First-principles data

Formula  Symmetry  Case  Functional  Result  lab value
NaBa2Lu5O10 (sodium barium lutetium oxide)  P21/c  -  HSE06 hybrid DFT  mass density 8.38 g/cm3; decomposition energy ΔE_d (compound minus competing phases) 53 meV/atom  -
HfIrSb (hafnium iridium antimonide)  P-62m  -  rev-vdW-DF2  mass density 14.09 g/cm3; decomposition energy ΔE_d (compound minus competing phases) 316 meV/atom; total density of states (TDOS) at E_F 0.19 per eV per atom  -
VMnSi4 (vanadium manganese silicide)  P4/mmm  spin polarization neglected  r2SCAN meta-GGA  mass density 5.08 g/cm3; cohesion energy 4.72 eV atom⁻¹; total density of states (TDOS) at E_F 0.42 per eV per atom  -
LiAg2IrF6 (lithium silver iridium fluoride)  R-3  -  r2SCAN meta-GGA  mass density 7.22 g/cm3; decomposition energy ΔE_d (compound minus competing phases) 14 meV/atom; cohesion energy 3.73 eV atom⁻¹  -
K3Al2F9 (potassium aluminum fluoride)  P4/mmm  -  r2SCAN meta-GGA  mass density 2.86 g/cm3; decomposition energy ΔE_d (compound minus competing phases) 69 meV/atom; cohesion energy 4.76 eV atom⁻¹  -
MgMnInTe3 (magnesium manganese indium telluride)  P3m1  -  r2SCAN+rVV10  mass density 4.82 g/cm3; decomposition energy ΔE_d (compound minus competing phases) 43 meV/atom; cohesion energy 3.20 eV atom⁻¹  -
Sr3AsCl3  Pm-3m  -  r2SCAN+rVV10  mass density 3.33 g/cm3; decomposition energy ΔE_d (compound minus competing phases) 12 meV/atom; cohesion energy 4.22 eV atom⁻¹  -
Ag2CuMnO4  P2/m  -  r2SCAN+U  mass density 6.90 g/cm3; decomposition energy ΔE_d (compound minus competing phases) 5 meV/atom  -
PbV2O6 (lead vanadium oxide)  C2/m  -  r2SCAN+rVV10  mass density 5.45 g/cm3; decomposition energy ΔE_d (compound minus competing phases) 12 meV/atom; cohesion energy 5.67 eV atom⁻¹  PbV2O6 (Pnma): density = 5.88 g/cm³
terlinguaite (Hg2OCl)  -  -  r2SCAN+rVV10  mass density 9.28 g/cm3; cohesion energy 2.01 eV atom⁻¹  density = 9.31 g/cm³ (terlinguaite, X-ray)
MoMgLi7O6F3  P312  -  r2SCAN meta-GGA  mass density 3.43 g/cm3; decomposition energy ΔE_d (compound minus competing phases) 18 meV/atom; cohesion energy 4.75 eV atom⁻¹  -
thortveitite-type Mg2As2O7  C2/m  -  DFT (PBE)  mass density 3.82 g/cm3; decomposition energy ΔE_d (compound minus competing phases) 3 meV/atom; cohesion energy 4.64 eV atom⁻¹  density = 3.982 g/cm³ (thortveitite type, directly measured density)
YTa2B2  Cmmm  -  r2SCAN meta-GGA  mass density 10.46 g/cm3; decomposition energy ΔE_d (compound minus competing phases) 308 meV/atom; cohesion energy 6.88 eV atom⁻¹; total density of states (TDOS) at E_F 0.59 per eV per atom  -
CsRbAgF6 (cesium rubidium silver fluoride)  I-4m2  -  r2SCAN meta-GGA  mass density 4.21 g/cm3; decomposition energy ΔE_d (compound minus competing phases) 9 meV/atom; cohesion energy 3.08 eV atom⁻¹  -
KMnS2  I-4m2  -  r2SCAN meta-GGA  mass density 2.83 g/cm3; cohesion energy 3.56 eV atom⁻¹; total density of states (TDOS) at E_F 0.409 per eV per atom  -
ZrNH  F-43m  -  r2SCAN+rVV10  mass density 5.65 g/cm3; cohesion energy 5.71 eV atom⁻¹  -